DFT results

O4TaY (#14) by DFT-PBEsol => reciprocal of the direction-averaged inverse hole effective mass 3.346 m0
BiKTe2 (#166), (0001) plane strained biaxially by +0.8% by DFT-PBE (remark: without LO-TO splitting) => ω_max(Γ) 121 cm-1
Hg3S4Zn (#8) by DFT-PBEsol => formation enthalpy -0.35 eV per atom
CdLiO4P (#82) by MACE-MPA-0 (machine-learned potential) => elastic stiffness c44 28.12 GPa, Poisson's ratio (Hill) 0.324, isotropic aggregate V_P 4.796 km s⁻¹, transverse wave speed c_T in a polycrystalline solid 2.446 km s⁻¹, Debye temperature from elastic constants 340.0 K
CSi9 (Cm), -2.4% uniaxial strain along [001] by SevenNet-0 (machine-learned potential) => energy difference ΔE with respect to the unstrained lattice 4.047 meV/atom, σ_uniaxial (tensile > 0) -2.967 GPa
Al2AsP (#156) by revTPSS => average volume per atom 21.7 A^3/atom
Sn4TiW (#43), +4.5% biaxial strain in (001), no Poisson relaxation by PET-MAD-S 1.6 (machine-learned potential) => energy difference ΔE with respect to the unstrained lattice 52.42 meV/atom, ⟨σ_∥⟩ (tension positive) 8.209 GPa
NaAgCuF4 (Pc), +2.25% shear strain between [010] and [001] by PBEsol+U (remark: doubtful) => reciprocal of the direction-averaged inverse hole effective mass 4.956 m0
CsBi (P21/c), +2.25% shear strain between [001] and [010] by PET-MAD-S 1.6 (machine-learned potential) => energy difference ΔE with respect to the unstrained lattice 0.522 meV/atom, tangential stress 0.149 GPa
Hg-1223 (Ba2Ca2Cu3HgO8), (100) plane strained biaxially by -0.75% by DFT-PBEsol => average volume per atom 14.6 A^3/atom
BaPdO2 (P4/mmm) by MACE-MPA-0 (machine-learned potential) => Voigt–Reuss–Hill shear modulus 41.34 GPa, E_Hill 106.6 GPa, ω_max(Γ) of the simulation cell 461.8 cm-1, Poisson's ratio (Hill) 0.289, isotropic aggregate V_P 4.515 km s⁻¹, transverse wave speed c_T in a polycrystalline solid 2.458 km s⁻¹
Be3Ti (#166), +2.4% axial strain in the [11-20] direction by CHGNet 0.3.0 (machine-learned potential) => average volume per atom 10.3 A^3/atom
HfO6Sr2Ti (#225) by DFT-PBEsol => average volume per atom 12.7 A^3/atom
CSi (#187) by DFT-PBE => calculated band gap 0.00 eV; vs measured: CSi (6H): band gap 3.0 eV (indirect, approximate)
wurtzite AsIn, (0001) plane strained biaxially by -3% by DFT-PBE => lattice parameter a 4.226 angstrom, lattice parameter c 7.275 angstrom, ρ 5.601 g/cm^3, average nearest-neighbor distance 2.626 angstrom, min. In–1NN distance 2.626 angstrom, longest In–X distance (X = first-shell neighbor) 2.667 angstrom; vs measured: unstrained AsIn (F-43m): density 5.66 g/cm³ (300 K); unstrained AsIn (wurtzite, P63mc): a = 4.274 Å
NiSi (Cmmm) by DFT-PBE => electronic density of states near the Fermi level (within about 0.4 eV) 0.333 states/eV per atom
Hg3Zn3S5Te (P3m1) by DFT (LDA) (remark: doubtful: it includes the strain energy of another functional's geometry) => formation enthalpy -0.48 eV per atom
CoNiSi4 (#123), (001) plane strained biaxially by +0.5% by DFT-PBE => lattice parameter a 3.840 angstrom, lattice parameter c 5.343 angstrom, ρ 4.847 g/cm^3, average nearest-neighbor distance 2.331 angstrom, min. Co–1NN distance 2.328 angstrom, longest Co–X distance (X = first-shell neighbor) 2.328 angstrom
rock-salt BaSe (Fm-3m), at 0.5 GPa by GW (G0W0 from LDA) => calculated band gap 2.80 eV; vs measured: BaSe (Fm-3m) at ambient pressure: band gap 3.7 eV
rhombohedral BaO3Ti, (10-10) plane strained biaxially by +0.8% by WC => electron band mass 0.81 m0; vs measured: unstrained BaO3Ti (phase not stated): electron mass 10 m_e (smallest effective mass, slightly oxygen-deficient)
Co3NiSi4 (#146) by r2SCAN+rVV10 => electronic density of states near the Fermi level (within about 0.2 eV) 0.374 states/eV per atom
In3Ni2Pd (#65), (001) plane strained biaxially by +3% by CHGNet 0.3.0 (machine-learned potential) => energy difference ΔE with respect to the unstrained lattice 13.38 meV/atom, ⟨σ_∥⟩ (tension positive) 3.503 GPa
As5Nb3Ta2 (#12) by DFT (LDA) => electronic density of states near the Fermi level (within about 0.2 eV) 0.604 states/eV per atom
BiO2Tb2 (#139), +3% biaxial strain in (100), no Poisson relaxation by DFT-PBE => electronic density of states near the Fermi level (within about 0.2 eV) 1.702 states/eV per atom, spin polarisation of the electronic states near the Fermi level -92.40 %, highest spin moment of any atom 5.735 Bohr magnetons, ⟨σ_∥⟩ (tension positive) 3.094 GPa